Computed values

PBEsol run on Cu6InAuS4 (space group R-3), (10-10) biaxial strain, ε_∥ = -1.5%, ε_⊥ = 0 finished: mean NN distance = 2.406 Å, shortest center-to-vertex distance in the Cu coordination polyhedron = 2.345 Å, maximum distance from Cu to its first-shell neighbors = 2.603 Å
PBEsol run on Au3Ag2Cu2Al2 (space group P3m1), on the lattice of Au3Ag2Cu2In2 finished: mean NN distance = 2.682 Å, mean distance d_avg of the 14 nearest atoms from the Al site = 2.982 Å
PBEsol run on SrSnO3 (strontium stannate) (space group R-3m), in the unit cell of SrTiO3 finished: mean NN distance = 2.110 Å, mean distance d_avg of the 6 nearest atoms from the Sn site = 1.949 Å
r2SCAN run on B2NAs (space group Pm), shear strain of +1.5% between the [001] and [010] directions finished: mean NN distance = 1.684 Å, shortest center-to-vertex distance in the As coordination polyhedron = 1.930 Å, maximum distance from As to its first-shell neighbors = 2.288 Å
PBEsol run on Na2ZnHfO4 (space group C2/m), shear strain of +3.6% between the [010] and [100] directions finished: mean NN distance = 2.160 Å, shortest center-to-vertex distance in the Zn coordination polyhedron = 2.095 Å, maximum distance from Zn to its first-shell neighbors = 2.276 Å
PBE run on CaZnCl4, nanosheet, strained +3% along both in-plane axes finished: mean NN distance = 2.566 Å, thickness between the outermost atoms = 2.706 Å, shortest center-to-vertex distance in the Cl coordination polyhedron = 2.482 Å, maximum distance from Cl to its first-shell neighbors = 2.788 Å
r2SCAN run on LiPt7 (space group Fm-3m), uniaxially strained by +1.6% along [110], zero transverse strain finished: mean NN distance = 2.758 Å, shortest center-to-vertex distance in the Li coordination polyhedron = 2.758 Å, maximum distance from Li to its first-shell neighbors = 2.802 Å
PBEsol run on semi-Heusler copper manganese antimonide, in the unit cell of MnPtSb finished: mean NN distance = 2.660 Å, mean distance d_avg of the 8 nearest atoms from the Cu site = 2.660 Å
PBEsol run on SiO2 (space group Cc), +1.2% shear strain between [100] and [010] finished: mean NN distance = 1.616 Å, shortest center-to-vertex distance in the O coordination polyhedron = 1.612 Å, maximum distance from O to its first-shell neighbors = 1.622 Å
r2SCAN run on defect chalcopyrite zinc thiogallate, (001) biaxial strain, ε_∥ = +2%, ε_⊥ = 0 finished: mean NN distance = 2.305 Å, shortest center-to-vertex distance in the Ga coordination polyhedron = 2.293 Å, maximum distance from Ga to its first-shell neighbors = 2.304 Å
PBE run on Hf3TiN4 (space group R-3m), +2.4% biaxial strain in the (10-10) plane, other dimensions held finished: mean NN distance = 2.247 Å, shortest center-to-vertex distance in the Hf coordination polyhedron = 2.241 Å, maximum distance from Hf to its first-shell neighbors = 2.306 Å
PBEsol run on ZrNbN2 (space group P4/mmm), +1% biaxial strain in the (001) plane, other dimensions held finished: mean NN distance = 2.232 Å, shortest center-to-vertex distance in the Zr coordination polyhedron = 2.232 Å, maximum distance from Zr to its first-shell neighbors = 2.254 Å
r2SCAN run on Sn3Si3C2Ge4 (space group Pmm2), +2% biaxial strain in the (100) plane, other dimensions held finished: mean NN distance = 2.335 Å, shortest center-to-vertex distance in the Ge coordination polyhedron = 2.386 Å, maximum distance from Ge to its first-shell neighbors = 2.611 Å
PBEsol run on HfZr2NbO8 (space group Pmm2), uniaxially strained by +3% along [100], zero transverse strain finished: mean NN distance = 2.067 Å, shortest center-to-vertex distance in the Hf coordination polyhedron = 2.058 Å, maximum distance from Hf to its first-shell neighbors = 2.087 Å
PBE run on Hg3SSeTe (space group P3m1), in the unit cell of Cd3SSeTe finished: mean NN distance = 2.659 Å, mean distance d_avg of the 4 nearest atoms from the Hg site = 2.712 Å
PBEsol run on FeCoPtNi (space group Pmmm), +2% uniaxial strain along [010], other dimensions held finished: mean NN distance = 2.568 Å, shortest center-to-vertex distance in the Co coordination polyhedron = 2.568 Å, maximum distance from Co to its first-shell neighbors = 2.604 Å
PBEsol run on RuCoSi2 (space group P21), shear strain of +2.4% between the [010] and [100] directions finished: mean NN distance = 2.323 Å, shortest center-to-vertex distance in the Co coordination polyhedron = 2.298 Å, maximum distance from Co to its first-shell neighbors = 2.862 Å
PBE+D3(BJ) run on ZrReS2Te2 (space group P-6m2), in the unit cell of MoReS2Te2 finished: mean NN distance = 2.649 Å, mean distance d_avg of the 6 nearest atoms from the Zr site = 2.892 Å
PBE run on GdH3O3 (space group P63/m), (0001) biaxial strain, ε_∥ = +1%, ε_⊥ = 0 finished: mean NN distance = 1.187 Å, shortest center-to-vertex distance in the Gd coordination polyhedron = 2.468 Å, maximum distance from Gd to its first-shell neighbors = 2.820 Å
PBEsol run on SiAs2 (space group Pa-3), on the lattice of SiP2 finished: mean NN distance = 2.359 Å, mean distance d_avg of the 4 nearest atoms from the As site = 2.366 Å
PBEsol run on Ru3Co2Ni3 (space group P-4m2), on the lattice of Fe3Co2Ni3 finished: mean NN distance = 2.452 Å, mean distance d_avg of the 12 nearest atoms from the Ru site = 2.486 Å
PBEsol run on CsKBr2 (space group P-3m1), (0001) biaxial strain, ε_∥ = +1.5%, ε_⊥ = 0 finished: mean NN distance = 3.420 Å, shortest center-to-vertex distance in the K coordination polyhedron = 3.362 Å, maximum distance from K to its first-shell neighbors = 3.362 Å
PBEsol run on In5GaS6, nanosheet finished: mean NN distance = 2.452 Å, thickness between the outermost atoms = 5.063 Å, a-axis length = 6.576 Å, mean distance d_avg of the 3 nearest atoms from the S site = 2.487 Å
PBE run on Ba2AlTaO6 (barium aluminum tantalate) (space group P4/mmm), in the unit cell of Ba2TiTaO6 finished: mean NN distance = 2.166 Å, mean distance d_avg of the 6 nearest atoms from the Al site = 2.055 Å
PBEsol run on VMnAg5 (space group Cm), +1.12% shear strain between [010] and [001] (remark: not the ground state) finished: mean NN distance = 2.789 Å, shortest center-to-vertex distance in the V coordination polyhedron = 2.785 Å, maximum distance from V to its first-shell neighbors = 2.908 Å
r2SCAN run on Si3Ge2Sn (space group Imm2), (001) biaxial strain, ε_∥ = +2.4%, ε_⊥ = 0 finished: mean NN distance = 2.475 Å, shortest center-to-vertex distance in the Sn coordination polyhedron = 2.590 Å, maximum distance from Sn to its first-shell neighbors = 2.626 Å
PBEsol run on RuSi (space group P213), on the lattice of MnSi finished: mean NN distance = 2.310 Å, mean distance d_avg of the 13 nearest atoms from the Ru site = 2.558 Å
PBE run on InCu3O2 (space group P2), (001) biaxial strain, ε_∥ = +3.6%, ε_⊥ = 0 finished: mean NN distance = 1.966 Å, shortest center-to-vertex distance in the O coordination polyhedron = 1.857 Å, maximum distance from O to its first-shell neighbors = 1.920 Å
PBEsol run on TiSiO4 (titanium orthosilicate) (space group Cmmm), in the unit cell of SnSiO4 finished: mean NN distance = 1.875 Å, mean distance d_avg of the 6 nearest atoms from the Ti site = 1.993 Å
PBEsol run on In (indium) (space group Pm-3m) finished: mean NN distance = 3.011 Å, a-axis length = 3.011 Å, mean distance d_avg of the 6 nearest atoms from the In site = 3.011 Å
rVV10 run on InGaNSb (space group Cm), in the unit cell of InAlNSb finished: mean NN distance = 2.227 Å, first-shell ⟨d⟩ at the Ga site = 1.961 Å
PBEsol run on Ti2CoCu (space group P4/mmm), uniaxially strained by +2% along [100], zero transverse strain finished: mean NN distance = 2.584 Å, shortest center-to-vertex distance in the Ti coordination polyhedron = 2.584 Å, maximum distance from Ti to its first-shell neighbors = 2.619 Å